Calculated properties

Crystal; Case; Functional; Remark; Isotropic Cu-63 hyperfine coupling of the atom with the most spin (charge state +2) [MHz]
interstitial-type Cu defect near the boundary of non-crystalline Al2O3 on non-crystalline InGa3Zn2O8; z = 1.0 Å into a-InGa3Zn2O8 (z = 0 at interface 2), nearest bonded atoms 4 O at q = +3 and 2 O at q = +1; HSE06 hybrid DFT; "one site in one model; the defect moves or rebonds away from this site; this method missed its lab check"; -398.3